Simulation summary

## monoclinic hafnium oxide (space group #14), Li interstitial next to a Zr-on-Hf substitution (Li_i–Zr_Hf)
HSE06 results
pair binding energy for Zr_Hf (q = 0) + Li_i (q = +1) -> (Zr_Hf–Li_i) (q = +1) (energy cost of separating the pair): 0.01 eV